[HSE06 on r2SCAN+rVV10 geometries] 2H-phase MoS2 (P63/mmc) with 12.5% substitution of Zr for Mo (dopant density 2.3×10²¹ cm⁻³), bulk layered crystal, periodic array of neutral dopants, at the undoped r2SCAN+rVV10 lattice, no spin-orbit coupling (remark: not checked against measurements; its carriers are neither clearly free nor bound): ΔE of the lowest split CBM level (doped minus undoped) = 0.053 eV, spectral weight of the lowest level of the split conduction band edge = 40 %, shift of the second-lowest split CBM level upon doping = 0.116 eV, Bloch spectral weight of the next-to-lowest level of the split CB edge = 27 %, change in energy on doping of the third-lowest component of the split conduction band edge = 0.219 eV, spectral weight of level 3 (third-lowest in energy) of the split conduction band edge = 18 %
[TASK on r2SCAN geometries] GaAlAs2:C (P-4m2, 6.25% of As sites, [C] = 1.4×10²¹ cm⁻³), ordered alloy, periodic array of neutral dopants, at the undoped r2SCAN lattice, no spin-orbit coupling (remark: not checked against measurements): ΔE of the lowest split CBM level (doped minus undoped) = -0.067 eV, spectral weight of the lowest level of the split conduction band edge = 47 %, shift of the second-lowest split CBM level upon doping = 0.112 eV, Bloch spectral weight of the next-to-lowest level of the split CB edge = 49 %
[HSE06 on r2SCAN geometries] Ge_P-doped InAlP2 (P-4m2) at 6.25% site fraction, 1.4×10²¹ Ge/cm³, ordered alloy, periodic array of neutral dopants, at the undoped r2SCAN lattice, no spin-orbit coupling (remark: not checked against measurements; its carriers are neither clearly free nor bound): doping-induced shift of the lowest sublevel of the split Ec (minority spin, ↓) = 0.016 eV, minority-spin CB edge spectral weight in the lowest split component = 47 %, shift due to doping of the second-lowest minority-spin level arising from the splitting of the conduction band minimum (CBM) = 0.060 eV, share of the conduction-band-edge spectral weight in its second-lowest split component (minority spin) = 50 %
[r2SCAN] sulfur-doped 4H-SiC (P6_3mc) with [S_Si] = 7.6×10²⁰ cm⁻³ (1.56% of that sublattice), periodic array of neutral dopants, site beside 4 C (hexagonal), at the undoped r2SCAN lattice, site symmetry m, no spin-orbit coupling (remark: not checked against measurements; another form is close in energy, and other methods may prefer it): ΔE of the lowest split CBM level (doped minus undoped) = -0.147 eV, spectral weight of the lowest level of the split conduction band edge = 15 %, shift of the second-lowest split CBM level upon doping = -0.029 eV, Bloch spectral weight of the next-to-lowest level of the split CB edge = 30 %, change in energy on doping of the third-lowest component of the split conduction band edge = 0.012 eV, spectral weight of level 3 (third-lowest in energy) of the split conduction band edge = 16 %
[LAK on r2SCAN geometries] Ia-3 phase of In2O3 with bismuth incorporated at 1.56% of its indium sites (4.8×10²⁰ dopants per cm³), periodic array of neutral dopants, site beside 6 O, at the undoped r2SCAN lattice, site symmetry -3, no spin-orbit coupling (remark: not checked against measurements; another form is close in energy, and other methods may prefer it; the conduction band edge is ill-defined): ΔE of the lowest split CBM level (doped minus undoped) = -1.016 eV, spectral weight of the lowest level of the split conduction band edge = 23 %, shift of the second-lowest split CBM level upon doping = 0.236 eV, Bloch spectral weight of the next-to-lowest level of the split CB edge = 76 %
[LAK on r2SCAN geometries] ZnO (P63mc) at a doping level of 1.2×10²¹ cm⁻³ (2.78% substitution of Zn by Tl), periodic array of neutral dopants, at the undoped r2SCAN lattice, no spin-orbit coupling (remark: not checked against measurements; its carriers are neither clearly free nor bound; the conduction band edge is ill-defined): doping-induced shift of the lowest majority-spin CBM sublevel = -0.563 eV, lowest majority-spin CBM sublevel spectral weight = 72 %, doping-induced shift of the second-lowest sublevel of the split conduction band edge (majority spin) = 0.981 eV, spectral weight of level 2 (second-lowest in energy) of the split conduction band edge, majority spin = 27 %
[r2SCAN] ZnTe (F-43m) with Ga on 6.25% of the Zn sites (1.1×10²¹ cm⁻³), periodic array of neutral dopants, at the undoped r2SCAN+rVV10 lattice, no spin-orbit coupling (remark: not checked against measurements; its carriers are neither clearly free nor bound; the conduction band edge is ill-defined): doping-induced shift of the lowest majority-spin CBM sublevel = -0.589 eV, lowest majority-spin CBM sublevel spectral weight = 44 %, doping-induced shift of the second-lowest sublevel of the split conduction band edge (majority spin) = 0.197 eV, spectral weight of level 2 (second-lowest in energy) of the split conduction band edge, majority spin = 53 %
[LAK on r2SCAN geometries] SiGe (F-43m) with V on 3.12% of the Si sites (7.3×10²⁰ cm⁻³), ordered alloy, periodic array of neutral dopants, at the undoped r2SCAN lattice, no spin-orbit coupling (remark: not checked against measurements): doping-induced shift of the lowest majority-spin CBM sublevel = 0.016 eV, lowest majority-spin CBM sublevel spectral weight = 71 %, doping-induced shift of the second-lowest sublevel of the split conduction band edge (majority spin) = 0.172 eV, spectral weight of level 2 (second-lowest in energy) of the split conduction band edge, majority spin = 8 %, doping shift of the third-lowest level of the split conduction-band edge in the majority-spin channel = 0.423 eV, majority-spin spectral weight of the third-lowest level of the split bottom of the conduction band = 13 %